First-principles data

With HSE06 + one-dimensional multiphonon theory, we obtain for the Zn–H complex (Zn_{Al}–H_{i}) in 2H-AlN (N↑ − N↓ equivalent to 1 μB at q = -1 and 0 μB at q = -2) (remark: one charge is never the lowest (negative U); the pair isn't bound at some charges; from an extrapolated curve; other routes probably dominate; such values missed their lab check badly, and real capture can be far faster) a direct multiphonon hole capture cross-section at 300 K, charge state -2 of 6.6e-20 cm², a direct multiphonon hole capture cross-section at 150 K, charge state -2 of 8.2e-20 cm², a direct multiphonon hole capture cross-section at 450 K, charge state -2 of 1.1e-19 cm², a direct multiphonon rate coefficient for hole capture at T = 300 K into the defect with initial charge q = -2 of 6.1e-13 cm³/s and a local Arrhenius activation energy of the cross-section for capturing a hole at charge -2, near 300 K of 0.01 eV.

With LAK on r2SCAN geometries, we obtain for an O atom (bonded to 4 Zn at 1.87 to 2.10 Å) in amorphous mixed oxide of indium, gallium and zinc in the atomic proportions 1:3:6 (sample 8, generated by quenching, no defect introduced) (remark: such values missed their lab check; a learned potential made the glass; the sign means little, as η is near 1) a ¹⁷O NMR quadrupolar coupling parameter C_Q of -2.31 MHz.

With HSE06-D3(BJ)//r2SCAN+rVV10, we obtain for the reaction O-H* + TiBr4 → O-TiBr3* + HBr (first ligand exchange) on hydroxylated α-Al2O3 (0001) with a bridging OH density of 15.3 nm⁻² (slab area 1.37 nm² per cell) (remark: r2SCAN+rVV10 missed its lab check on barriers) an Ea (from the adsorbed state) of 1.04 eV, a relative energy of the TS (separated reactants = 0) of -0.58 eV, a reverse barrier (from the adsorbed state) of 1.37 eV and an effective barrier with desorption included (largest climb from any state to a later one along the reaction path) of 1.04 eV.

With harmonic transition-state theory on optB88-vdW//rev-vdW-DF2, we obtain for the reaction TiCpCl2* → TiCl2* + (Cp)* on Si/Ti-terminated Ti5Si3(0001) (remark: the same calculation in rev-vdW-DF2 missed its lab check on barriers; the program warned about an electronic state) a log10 of the reverse rate constant in s⁻¹ at 300 °C, per site at unit coverages of 8.6.

Calculations on interstitial O in amorphous Ga2O3 (at a site where it rests at charge 0 as a peroxide ion, with O bonded to Ga at 1.95 Å, Ga at 1.97 Å, and O bonded to Ga at 1.91 Å, Ga at 2.03 Å) with DD-PBE0 (remark: a learned potential made the glass; not checked against measurements, and a related check on crystals missed; a single hole may be bound too weakly; one site in one model; includes a lasting rearrangement of the glass) yield an effective U parameter (correlation energy) of -0.76 eV.

With rev-vdW-DF2, we obtain for Al(CH3)3 adsorbed on Al-terminated Ni2Al3(10-11) (remark: some starts fell apart, so it may be short-lived) a shortest aluminum-aluminum bond from adsorbate to surface of 2.81 angstrom, a d_min(C–Al), adsorbate C to surface Al of 2.14 angstrom and a max. Al-C bond length (adsorbate) of 2.26 angstrom.

Calculations on Pd on Si's site in 4H-SiC [P63mc] (4H polytype, charge 0, spin 1, on the hexagonal site of Si, about Cs symmetry, nucleus: C with 4 Si at 1.88 to 1.89 Å, 4.75 Å from the atom with the most spin, mean of 6 alike) with r2SCAN on HSE06 geometries (remark: the ground state is unsure; in a test radical the isotropic part was over 25% off the all-electron value) yield an isotropic ¹³C hyperfine coupling constant of 6.18 MHz and a b(¹³C) (where A∥ = a + 2b) of 1.06 MHz.

Calculations on aqueous Si-O scission with HF2⁻ as the etching species (Si(OH)2F-OSi(OH)3 cluster for SiO2) (with 2 extra explicit water molecules and 1 M etchant, via an associative route other than the lowest route identified) with PBE0-D3(BJ)/SMD//B3LYP-D4 (remark: this method missed its lab check) yield a Gibbs free energy of activation ΔG‡ at 25 °C for the greatest climb from the reactants or any previously reached minimum of 51.3 kJ mol⁻¹.

With r2SCAN+rVV10, we obtain for Zn4/Ta(110) (unreacted adsorbed state) (remark: this method missed its lab check) a relative energy of the upright or heaped isomer with respect to the flat-lying isomer of 1.07 eV.

With r2SCAN, we obtain for an O atom (of a hydroxyl; neighbours Ga at 1.82 Å (which has 4 O), Ga at 2.05 Å (6 O); H at 0.980 Å; 0.98 Å from the defect) at interstitial H (charge -1; as a hydroxyl; nearest metals Ga at 2.3 Å, Ga at 2.6 Å, In at 2.7 Å, Ga at 2.8 Å and Ga at 3.1 Å) in a-InGaO (In:Ga = 1:5) (remark: such values missed their lab check; a learned potential made the glass; metals trap two of the electrons, and in HSE06 such forms are almost never as stable as charge +1) a ¹⁷O NMR quadrupolar coupling parameter C_Q of 5.98 MHz and a η (EFG) of 0.78.

With DD-PBE0, we obtain for single hydrogen atom at an oxygen vacancy site in amorphous In-Ga-Mg oxide, cation ratio In:Ga:Mg = 1:1:1 (at EF = E_CBM, against ½O2 and ½H2) (remark: a learned potential made the glass; not checked against measurements; some of its traps are shallow in r2SCAN, and may ionise in a larger cell) a site-to-site variation (standard deviation) of ΔHf for the defect with charge -1 of 0.61 eV.

Calculations on an ordered monolayer of the sulfonic acid C6H6O3S (R-SO3H → RSO3* + H*, R = phenyl, H* on a surface anion) on bare tetragonal SrTiO3(001), TiO2-ended with rev-vdW-DF2 (remark: this kind of calculation missed its lab check) yield a surface coverage that minimizes the energy per molecule (out of 2.2, 3.3 and 4.95) of 3.30 molecules/nm².

With r2SCAN+rVV10, we obtain for zinc blende ZnO with Co on 16.7% of the cation sites (stress-free, one quasi-random Zn40Co8O48 cell) (remark: not checked against measurements; a structure has almost no gap, so the k-mesh may be too coarse; an electronic state is unsure) an energy relative to the wurtzite-type (B4) structure of 15.0 meV per formula unit.

With LC-ωPBE-D3(BJ)/SMD//B3LYP-D4, we obtain for the aqueous cleavage of the Si-P bond of SiH2(OH)-PH2 (a cluster model of phosphorus-doped silicon) by HF2⁻ with NH4⁺ (1 M pre-complexed etchant, +3 explicit H2O, associative route) (remark: this method missed its lab check) a Gibbs free energy of activation ΔG‡ at 25 °C for the greatest climb from the reactants or any previously reached minimum of 55.2 kJ mol⁻¹ and a common logarithm of the transition-state theory (TST) rate per bond per second with 1 molar pre-associated etchant at 25 °C of 3.1.

With r2SCAN, we obtain for a Zn atom (bonded to 4 O; 3.97 Å from the defect) at an O vacancy (charge +2; the missing O was bonded to 3 In and 1 Zn; nearest metals Zn at 2.1 Å, In at 2.4 Å, In at 2.5 Å, In at 3.0 Å and Zn at 3.7 Å) in a-InZnO (In:Zn = 2:1) (remark: not checked against measurements; a learned potential made the glass; includes a lasting rearrangement of the glass; without the cell's charged background, about 0.2 eV higher per unit of positive charge; with the core hole its sign may differ) a Zn 1s XPS binding energy shift (initial-state approximation) referenced to the mean of all Zn sites in the defect-free film of -0.28 eV and a Zn 1s BE shift (initial state only, same atom, defective minus pristine) of -0.05 eV.

With r2SCAN on HSE06 geometries, we obtain for the Nb–vacancy complex (Nb_{Zr}–V_{O}) in monoclinic ZrO2 [P21/c, monoclinic] (charge +2, spin 1/2, on the O site with 3 Zr at a mean 2.09 Å, about C1 symmetry, nucleus: O with 1 Nb at 1.93 Å and 2 Zr at 2.18 to 2.24 Å, 1.93 Å from the atom with the most spin) a Voronoi spin population of the atom of 0.016 electrons.